Simulation summary

- HfTa2Co2CuInSnGe in P3m1: r²SCAN enthalpy of formation -0.26 eV/atom
- Tl3Ru4O14 in C2: r²SCAN (remark: the magnetic order is undecided) net magnetization 0.00 μ_B/atom
- Hf2AlC MAX phase: r²SCAN V/N 16.5 Å³ per atom
- GeSb4Se7 in P-3m1: HSE06 calculated lowest direct bandgap 0.26 eV, calculated E_g (with SOC) 0.14 eV
- Pd2PtCu4 in P-1: r²SCAN DFT-r2SCAN adsorption energy of atomic fluorine -0.24 eV
- ThCo3Si2 in P6/mmm: r²SCAN D_calc 9.12 g/cm³, formation energy ΔE_cp relative to the most competing phases 78 meV per atom, atomisation energy per atom 5.45 eV/atom, DOS at the Fermi level 0.44 per eV per atom
- Cu14MgO16 in P-1: r²SCAN+U+rVV10 (remark: the magnetic order is undecided) μ_0M 0.04 T, abs((N_↑ − N_↓)/(N_↑ + N_↓)) at E_F 5 %, FM stabilisation energy against the most favourable competing order -39 meV per magnetic atom
- Sr2CaO3 in P-3m1: r²SCAN+rVV10 enthalpy of formation -3.10 eV/atom